Computed values

[r²SCAN] chalcopyrite MgSiN2 (I-42d, No. 122): E_form = -1.34 eV atom⁻¹
[PBE] Cu4Dy3Ge4 (Immm, No. 71): E_form = -0.64 eV atom⁻¹
[r²SCAN] Bi2ScO4Br (P4/mmm): E_form = -2.07 eV atom⁻¹
[r²SCAN] Mg4KN3 (P4/mmm, No. 123): E_form = -0.56 eV atom⁻¹
[r²SCAN] Cs2HgSn (Cmcm): E_form = -0.34 eV atom⁻¹
[rev-vdW-DF2] AuYTe2 (C2/m, No. 12): E_form = -0.76 eV atom⁻¹
[HSE06] AlInCu2S4 (I-42m, No. 121): E_form = -0.81 eV atom⁻¹
[r²SCAN] Pt6CaB3 (P3m1, No. 156): E_form = -0.52 eV atom⁻¹